Simulation summary

Q: What does DFT (r2SCAN) give for the (10-10) surface of Y3Rh2Au3 [P-62m] (12.3 Å film)?
A: The average nearest-neighbor distance is 2.792 Å, the film thickness t from the outermost nuclear positions is 10.75 Å and the minimum atomic pair distance r_min is 2.735 Å.

Task: estimate the DFT (PBEsol) result for hexagonal Nb2W5C7 [No. 187].
Answer: ΔH_f -0.24 eV/atom

Task: estimate the PET-OMat-S (machine-learned potential) result for neutral interstitial Se in tetragonal PtNi5Se8 [No. 119] (28 atoms per supercell, pure elements as reference).
Answer: defect formation enthalpy ΔH_f 2.11 eV

Task: estimate the HISS result for the (010) surface of orthorhombic Zr6IrCu5 [No. 65] (thickness t = 20.4 Å).
Answer: electronic density of states near the Fermi level (within about 0.2 eV) 0.811 states/eV per atom

Q: What does MACE-MPA-0+D3(BJ) (machine-learned potential) give for monoclinic Zr3Ti2S10 [No. 12] (remark: without LO-TO splitting)?
A: The highest optical phonon frequency at Γ is 348 cm⁻¹.

Q: What does PET-OMat-S (machine-learned potential) give for a neutral Ag-on-Ca antisite in CaYAgCu [F-43m] (32-atom cell, from the pure elements)?
A: The defect formation enthalpy ΔH_f is 0.78 eV.

Task: estimate the r²SCAN+D4+SOC result for Al substituting for In (site 1 of 4) in In4GaP2Sb3 [P1] (1 in 16) (remark: doubtful: it includes the strain energy of another functional's geometry).
Answer: energy of substitution -0.31 eV

Q: What does PBEsol+DMFT give for a W-on-Ta substitution in L12 TaCo3 [No. 221] (25% W-doped)?
A: The largest screened d-shell local moment in the paramagnetic phase is 0.208 Bohr magnetons and the largest instantaneous d-shell moment m_inst is 1.440 Bohr magnetons.

Q: What does DFT (r2SCAN) give for trigonal Hf3Zr2S8Te2 [No. 164]?
A: The electronic density of states near the Fermi level (within about 0.4 eV) is 0.224 states/eV per atom.

Task: estimate the MACE-MPA-0 (machine-learned potential) result for tetragonal Nb4Ru5Zn [No. 123].
Answer: V/N 15.7 Å³/atom

Q: What does SevenNet-0 (machine-learned potential) give for neutral interstitial vanadium in trigonal CsInVCl6 [No. 149] (27 atoms per supercell, pure elements as reference) (remark: not the ground state; doubtful)?
A: The defect formation enthalpy ΔH_f is 0.22 eV.

Task: estimate the optPBE-vdW result for the (110) surface of tetragonal Ga2Al3N5 [No. 139] (thickness t = 8.2 Å).
Answer: ionization potential 4.76 eV